Simulation summary

Calculations on Pb substituting for In (6-fold site) in Ni2Ag2In5Bi in P3m1 (1 in 15) with AM05 (remark: doubtful: it includes the strain energy of another functional's geometry) yield a substitution energy of 0.60 eV.
Calculations on mercury replacing gallium in Cr2GaC MAX phase (site fraction 1/8) with DFT-PBEsol (remark: doubtful: the cells may be in different spin or electronic states, so their differences needn't come from the stated change) yield a substitution energy of 1.14 eV.
With SevenNet-0 (machine-learned potential), we obtain for fluorine replacing oxygen (next to 2 Ir) in Y2Ir2O7 (yttrium iridium oxide) in Fd-3m (site fraction 1/28) a substitution energy of -0.59 eV.
Calculations on arsenic replacing sulfur (site 2 of 4) in Ag2ZnSiS4 in Pc (site fraction 1/16) with DFT (LDA) (remark: doubtful: it includes the strain energy of another functional's geometry) yield a substitution energy of 2.14 eV.